Calculated properties

Q: What does strained cells' stresses (r2SCAN+rVV10) give for InSbSe (space group Pnma) (temperature: 600, bands: hse06, carriers: electrons, doping: 19)?
A: The longitudinal modulus, as AMSET was given it is 33 GPa.